With r2SCANh, we obtain for BiSbIn6S12 (Pm) (remark: doubtful: it includes the strain energy of another functional's geometry) an energy of mixing from BiIn3S6 and SbIn3S6 in the P21/m structure of -0.097 meV/atom.